According to TPSS, Sn₂SSe₃ (Pc) (remark: doubtful: it includes the strain energy of another functional's geometry) has an E_f of -0.4 eV atom⁻¹.
At the WC level, a neutral Mn vacancy defect (VMn) in sodium manganese dioxide (P1̄) (32-atom cell) shows a total spin moment m_s of the cell of 5 μ_B and a largest on-site spin moment of 3.382 μ_B.
At the DFT (LDA) level, Sb₄As₃Br₃ (C2/m) shows a DOS within ~0.2 eV of E_F of 0.159 states/eV per atom.
At the SevenNet-0 (machine-learned potential) level, Bi substituting for Nb (site 1 of 5) in TaNb5N6 (Cm) (1 in 15) shows a ΔE_sub of 5.5 eV.
According to DFT-PBEsol, ZrTi₄N₅(100) surface (C2/m) (13.1 Å film) has a ⟨d_NN⟩ of 2.024 Å, a height difference between the highest and lowest nuclei in the film of 11.93 Å and a shortest interatomic distance d_min of 1.887 Å.
At the DFT-PBE level, NiFe(001) surface (P2/m) (6.2 Å film) shows a vacuum work function of 4.8 eV.
At the DFT-PBE level, Hf3Nb5N8 (Amm2) shows a DOS within ~0.4 eV of E_F of 0.329 states/eV per atom.
At the DFT (LDA) level, a (110) surface slab of tungsten disilicide (about 9 Å thick) shows a DOS within ~0.2 eV of E_F of 0.494 states/eV per atom.
According to PW91, the (11-20) surface of PtCu (P-6m2) (5.5 Å film) (remark: doubtful: it includes the strain energy of another functional's geometry) has a specific surface energy of 2.1 J/m^2.
According to DFT-PBE, a neutral native Zn interstitial (Znᵢ) in Ba₂ZnO₃ (C2/c) (24-atom cell, from the pure elements) (remark: doubtful: it includes the strain energy of another functional's geometry) has an E_f of 4.1 eV.
At the PBE+D3(BJ) level, Nb2Br5Cl3 (Cm) shows an electron band mass of 1.91 mₑ.
In experiments on Pb0.5Sr0.5TiO3 (alloy), the optical gap is 3.55 eV (film). According to r²SCAN+rVV10, PbSrTi₂O₆ (P4/mmm) has a theoretical band gap of 2.3 eV.
At the RPBE level, an ultrathin sheet of Al₃Ga₅Te₂Se₂S₄ (remark: doubtful: it includes the strain energy of another functional's geometry) shows an enthalpy of mixing from the two-dimensional end members Al₄TeSeS₂ and Ga₄TeSeS₂ of the same structure type of -4.145 meV atom⁻¹.
According to DFT-PBE, a neutral native La interstitial (Laᵢ) in La₂NiSi₃ (P6̄m2) (24-atom cell) has a DOS within ~0.4 eV of E_F of 0.577 states/eV per atom.
At the DFT-PBE level, W₂MoSi₆(001) surface (Fmmm) (13.6 Å film) shows a DOS within ~0.2 eV of E_F of 0.413 states/eV per atom.
Experiment gives GaP (cubic, F-43m) an electron affinity of 4 eV. At the PBE+D3(BJ)+SOC level, wurtzite gallium phosphide(101̄0) surface (13.4 Å film) shows a CBM depth below vacuum of 3.9 eV.